reaction Rh(hfac)(CO)2* → Rh(CO)2* + hfac* on Rh(211) precovered with 10.1 H per nm², 1.78 nm² cell, hfac: hexafluoroacetylacetonate by harmonic transition-state theory on RPBE//rev-vdW-DF2 (remark: the barrier may be far too high, as the path may not begin at the reactant's lowest pose; DFT didn't follow the whole path; may be too fast, as any rise to the separated fragments isn't counted; the reactant is unbound in this method, so this means little) => log10 of the rate constant of the forward reaction in s⁻¹ at 200 °C 7.0, log10 of the rate constant of the forward reaction in s⁻¹ at 300 °C 8.2, log10 of the rate constant of the forward reaction in s⁻¹ at 400 °C 9.0
surface reaction Ir(hfac)(CO)<sub>2</sub>* -> Ir(CF<sub>3</sub>C(O)CC(CF<sub>3</sub>)O)(CO)<sub>2</sub>* + H* over the (111) facet of Ir precovered with 4.3 C<sub>2</sub>H<sub>5</sub> per nm², 1.61 nm² cell, hfac: hexafluoroacetylacetonate by harmonic transition-state theory on RPBE//rev-vdW-DF2 (remark: the barrier may be too high, as the path starts above the reactants' lowest state; may be too fast, as any rise to the separated fragments isn't counted; the reactant is unbound in this method, so this means little) => log10 of the rate constant of the forward reaction in s⁻¹ at 200 °C -9.6, log10 of the rate constant of the forward reaction in s⁻¹ at 300 °C -5.7, log10 of the rate constant of the forward reaction in s⁻¹ at 400 °C -2.9
RuO(CH<sub>2</sub>CHCHCH<sub>2</sub>)* dissociation to Ru(CH<sub>2</sub>CHCHCH<sub>2</sub>)* + O* on O/Ru(10-15) with an initial coverage of 8.9 O atoms/nm², 1.35 nm² cell by harmonic transition-state theory on optB88-vdW//rev-vdW-DF2 (remark: the same calculation in rev-vdW-DF2 missed its lab check on clean surfaces' barriers; the layer rearranges into a higher form than its reference, and a lower one may exist; the search may have missed a lower arrangement of the layer) => log10 of the rate constant of the forward reaction in s⁻¹ at 200 °C 0.1, log10 of the rate constant of the forward reaction in s⁻¹ at 300 °C 2.4, log10 of the rate constant of the forward reaction in s⁻¹ at 400 °C 4.0, log10(k<sub>rev</sub>/s⁻¹) at 300 °C, per site at unit coverages 0.8
reaction Mo(N(CH3)2)4* → Mo(CH3NCH2)(N(CH3)2)3* + H* on Mo(321) precovered with 10.8 H per nm², 1.67 nm² cell by harmonic transition-state theory on rev-vdW-DF2 (remark: this method missed its lab check on clean surfaces' barriers; the barrier may be too low, as DFT didn't follow the whole path; may be too fast, as any rise to the separated fragments isn't counted) => log10 of the rate constant of the forward reaction in s⁻¹ at 200 °C 9.5, log10 of the rate constant of the forward reaction in s⁻¹ at 300 °C 10.0, log10 of the rate constant of the forward reaction in s⁻¹ at 400 °C 10.4, common logarithm of the reaction probability per surface collision from the gas phase at 300 °C, layer blocking not included 0.0